{"compound": "FeAlO3", "space_group": "R3c, #161", "method": "derived from r2SCAN and from the RPA on formation and cohesion (on r2SCAN's orbitals)", "ΔEf(RPA) − ΔEf(DFT) [eV/atom]": -0.051}
{"compound": "ScIn(BO3)2", "space_group": "R-3", "method": "AFQMC on the volume (with the RPA's size correction)", "B0 (AFQMC) [GPa]": 177.7, "V0 (AFQMC) [A^3/atom]": 10.16, "AFQMC volume correction [%]": -0.9}
{"compound": "Sc2(SeO3)2(SeO4)", "space_group": "P21/c", "method": "r2SCAN+rVV10", "shear modulus G [GPa]": 31, "modulus of elasticity [GPa]": 76}
{"compound": "Fe2(C2O4)(HPO4)2·2H2O", "space_group": "P-1, #2", "method": "r2SCAN+U+rVV10", "shear modulus G [GPa]": 23, "modulus of elasticity [GPa]": 60}
{"compound": "CuGeAsTe", "space_group": "Pmn2_1, #31", "method": "r2SCAN+rVV10", "ρ_calc [g/cm³]": 5.86, "energy above the convex hull of competing phases [meV/atom]": 15, "atomisation energy per atom [eV/atom]": 3.51, "DOS(EF) [per eV per atom]": 0.15}
{"compound": "TaMnP", "space_group": "Pnma, #62", "method": "r2SCAN", "computed electronic band gap [eV]": 0.0}
{"compound": "CrB-type NbB", "method": "r2SCAN", "ρ_calc [g/cm³]": 7.54, "energy above the convex hull of competing phases [meV/atom]": -49, "atomisation energy per atom [eV/atom]": 7.14, "DOS(EF) [per eV per atom]": 0.23, "measured": "density = 7.561 g/cm³ (X-ray density)"}
{"compound": "LiPtZn3 (001) surface", "space_group": "Cmcm, #63", "method": "r2SCAN", "work function φ [eV]": 4.0}
{"compound": "SrV4O8", "space_group": "C2/m, #12", "method": "a test of r2SCAN+U's magnetic order (no splitting calculated)", "remark": "not an altermagnet", "mean AM spin splitting at the HSE06 level [eV]": 0.000}
{"compound": "Ga4SnSb2Se", "space_group": "I-42m, #121", "system": "start: r²SCAN", "method": "G0W0's levels and their symmetry (from r2SCAN, with HSE06's spin-orbit coupling)", "G0W0 class margin [eV]": 0.48, "E_inv (G0W0, negative for inverted bands) [eV]": 0.48}
{"compound": "BaSeF", "space_group": "C2/m", "method": "r2SCAN+rVV10", "volume [A^3/atom]": 24}
{"compound": "BaGdZn2Ge2", "space_group": "P63/mmc", "method": "r2SCAN", "formation energy per atom [eV/atom]": -0.7}